With HSE06 on r²SCAN geometries, we obtain for a Ga atom (neighbours O at 1.81, 1.84, 1.85 and 1.89 Å; nearest metal Ga at 2.92 Å; 4.47 Å from the defect) at an O vacancy (charge +1; the missing O was bonded to 1 Ga and 2 Zn; nearest metals Zn at 1.8 Å, Ga at 1.8 Å, Zn at 2.3 Å, Zn at 2.6 Å and Zn at 3.2 Å) in InGaZnO<sub>4</sub> in the amorphous state (remark: a learned potential made the glass; it may ionize in a larger cell; this form is never the stable one in HSE06) a N<sub>s</sub>↑ − N<sub>s</sub>↓ in the atom's PAW sphere of 0.005 electrons, an α minus β p-electron population in the atom's PAW sphere of 0.005 electrons and a d component of the site-projected spin magnetisation (PAW sphere) of 0.001 electrons.